Simulation summary

orthorhombic ordered Ba0.5Sr0.5HfO3 [#44] / BLYP / E_form: -3.71 eV atom⁻¹
GaAlAs2 [P3m1], on the lattice of GaAlP2 / PET-MAD-S 1.6 (machine-learned potential) / B_0: 113 GPa
orthorhombic ordered Hf0.5Zr0.5Se2 [#59] / HSE06@PBE / calculated VBM–CBM gap: 1.14 eV
trigonal ordered Cd0.5Zn0.5S0.75Se0.25 [#156] / Stillinger-Weber (force field) / lowest Γ-point phonon frequency excluding acoustic modes (imaginary reported as negative): 58.00 1/cm
WSSe, free-standing 2D crystal, +0.5% in-plane biaxial strain / DFT (PBE) / E_vac − E_VBM: 5.38 eV
monoclinic PdIrTi2Si4 [#6], -0.75% uniaxial deformation along [010] / PET-OMat-S (machine-learned potential) / atomic volume: 14.7 Å3/atom
trigonal InScYN3 [#156], fixed YScGaN3 cell / DFT (PBE) / low-frequency dielectric constant: 34.7
trigonal Zn3Hg3SeTe5 [#156], (0001) in-plane biaxial strain of +0.5% / r2SCAN meta-GGA / calculated VBM–CBM gap: 0.15 eV